Computed values

Calculations on the (010) surface of YNbSi4 (Amm2) (5.5 Å film) with DFT (PBE) yield a density of states within about 0.2 eV of the Fermi level of 0.755 states/eV per atom.
Calculations on NaLiNb2O6 (R3) with r²SCAN+rVV10 (remark: doubtful: it includes the strain energy of another functional's geometry) yield a formation energy of -2.83 eV/atom.
With MACE-MPA-0 (machine-learned potential), we obtain for a 2D sheet of GeTiO3 (R-3) (1 layer thick) (remark: doubtful: it includes the strain energy of another functional's geometry) a formation energy of -2.41 eV/atom.
With PW91, we obtain for a neutral Li interstitial in Li6AgZn (R-3m) (calculated in a cell of 32 atoms) a density of states within about 0.4 eV of the Fermi level of 0.399 states/eV per atom.
With DFT (PBEsol), we obtain for the neutral Ba vacancy in Ba2ZrTiO6 (Fm-3m) (30-site supercell, all Δμ = 0 relative to the elemental phases) a formation energy of 8.95 eV.
Calculations on Hf2SiGeTe8 (Cm) with r²SCANh (remark: doubtful: it includes the strain energy of another functional's geometry) yield an energy of mixing from HfGeTe4 and HfSiTe4 in the Cmc21 structure of 0.438 meV/atom.
Calculations on the neutral Ga vacancy (3-fold site) in Ga3AsN2 (Cmc21) (36-site supercell, all Δμ = 0 relative to the elemental phases) with WC (remark: doubtful: it includes the strain energy of another functional's geometry) yield a formation energy of 4.78 eV.
Calculations on PtPdZn2 (Cmcm) with DFT (PBEsol) yield a density of states within about 0.2 eV of the Fermi level of 0.191 states/eV per atom.